DFT results

revPBE predicts that pyrochlore Y2Ti2O7 (Fd-3m) has a maximum phonon frequency at Γ with the non-analytical term correction of 737 1/cm.

HSEsol predicts that monoclinic K3YF6 has a maximum phonon frequency at Γ with the non-analytical term correction of 478 1/cm.

r2SCAN predicts that M-type hexaferrite SrFe12O19 (remark: with HSE06's ε∞) has a maximum phonon frequency at Γ with the non-analytical term correction of 733 1/cm.

BEEF-vdW predicts that rock-salt LaS (Fm-3m) (remark: the same as without the splitting, since it is a metal in BEEF-vdW) has a maximum phonon frequency at Γ with the non-analytical term correction of 248 1/cm.

r²SCAN+rVV10 predicts that zinc-blende AlP has a maximum phonon frequency at Γ with the non-analytical term correction of 503 1/cm and a LO phonon frequency at Γ of 503 1/cm. When it is measured, the zone-centre LO phonon is 15.03 THz.

HSE06 predicts that Ti3GeC2 MAX phase (remark: the same as without the splitting, since it is a metal in HSE06) has a maximum phonon frequency at Γ with the non-analytical term correction of 700 1/cm.

LDA predicts that scheelite-type CaWO4 has a maximum phonon frequency at Γ with the non-analytical term correction of 917 1/cm.

r²SCAN0 predicts that sulvanite (Cu3VS4) has a maximum phonon frequency at Γ with the non-analytical term correction of 486 1/cm.

HSEsol gives rock-salt CaSe a maximum phonon frequency at Γ with the non-analytical term correction of 269 1/cm and a LO phonon frequency at Γ of 269 1/cm. When it is measured, the zone-centre LO phonon is 220 cm⁻¹.

BLYP predicts that scheelite-type SrMoO4 has a maximum phonon frequency at Γ with the non-analytical term correction of 867 1/cm.

HSE06+D3 gives 3R-CuInO2 a maximum phonon frequency at Γ with the non-analytical term correction of 744 1/cm.

PBE predicts that cubic CdO (Fm-3m) (remark: the same as without the splitting, since it is a metal in PBE) has a maximum phonon frequency at Γ with the non-analytical term correction of 228 1/cm. Experiment gives CdO (Fm-3m) a zone-centre LO phonon of 527 cm⁻¹ (cubic).

r²SCANh gives spinel LiTi2O4 (Fd-3m) (remark: the same as without the splitting, since it is a metal in r²SCANh) a maximum phonon frequency at Γ with the non-analytical term correction of 649 1/cm.

PBE0 gives cubic BAs a maximum phonon frequency at Γ with the non-analytical term correction of 724 1/cm and a LO phonon frequency at Γ of 724 1/cm. Experiment gives BAs (F-43m) a zone-centre LO phonon of 714 cm⁻¹ (zinc blende, Raman scattering).

SCAN predicts that nine-layer rhombohedral BaRuO3 (remark: the same as without the splitting, since it is a metal in SCAN) has a maximum phonon frequency at Γ with the non-analytical term correction of 641 1/cm.

PBEsol gives diamond-cubic Ge (Fd-3m) (remark: the same as without the splitting, since it has no polar mode) a maximum phonon frequency at Γ with the non-analytical term correction of 285 1/cm. In experiments on it, the zone-centre LO phonon is 9.12 THz (diamond).

r²SCANh gives ZrS3 (P21/m) a maximum phonon frequency at Γ with the non-analytical term correction of 555 1/cm.

rev-vdW-DF2 predicts that NaCl-type InTe (remark: the same as without the splitting, since it is a metal in rev-vdW-DF2) has a maximum phonon frequency at Γ with the non-analytical term correction of 85.0 1/cm.

HSE06 predicts that Ca(OH)2 (P-3m1) has a maximum phonon frequency at Γ with the non-analytical term correction of 3884 1/cm.

revPBE gives Rb2ZrF6 (P-3m1) a maximum phonon frequency at Γ with the non-analytical term correction of 539 1/cm.

BLYP predicts that KV4O10 (Cmcm) (remark: it relaxed far from the starting structure; the same as without the splitting, since it is a metal in BLYP) has a maximum phonon frequency at Γ with the non-analytical term correction of 1023 1/cm.

RPBE gives wurtzite CdS (P6_3mc) a maximum phonon frequency at Γ with the non-analytical term correction of 270 1/cm. Measurements on it find a zone-centre LO phonon of 304 cm⁻¹ (wurtzite).

PBE0 gives zircon-type HoPO4 a maximum phonon frequency at Γ with the non-analytical term correction of 1206 1/cm.

HSE06 predicts that tetragonal KHF2 has a maximum phonon frequency at Γ with the non-analytical term correction of 1711 1/cm.

r²SCAN+U gives trigonal RbFeMo2O8 (P-3m1) (remark: with HSE06's ε∞) a maximum phonon frequency at Γ with the non-analytical term correction of 984 1/cm.

revPBE+D3 gives α-MoO3 (remark: D3 may have made this false) a maximum phonon frequency at Γ with the non-analytical term correction of 1033 1/cm.

revPBE gives sylvanite (AgAuTe4) (remark: the same as without the splitting, since it is a metal in revPBE) a maximum phonon frequency at Γ with the non-analytical term correction of 161 1/cm.

HSE06 gives layered LiCoO2 (R-3m) a maximum phonon frequency at Γ with the non-analytical term correction of 738 1/cm.

r2SCAN predicts that rock-salt LiCl (Fm-3m) has a maximum phonon frequency at Γ with the non-analytical term correction of 400 1/cm and a LO phonon frequency at Γ of 400 1/cm. In the lab, it shows a zone-centre LO phonon of 398 cm⁻¹ (NaCl type, infrared reflectivity oscillator fit).

BLYP gives xenotime ErPO4 a maximum phonon frequency at Γ with the non-analytical term correction of 1120 1/cm.

PBE+D3 gives spinel ZnGa2O4 (Fd-3m) a maximum phonon frequency at Γ with the non-analytical term correction of 677 1/cm.

vdW-DF3-opt2 gives chalcopyrite CuFeS2 (remark: the same as without the splitting, since it is a metal in vdW-DF3-opt2) a maximum phonon frequency at Γ with the non-analytical term correction of 374 1/cm.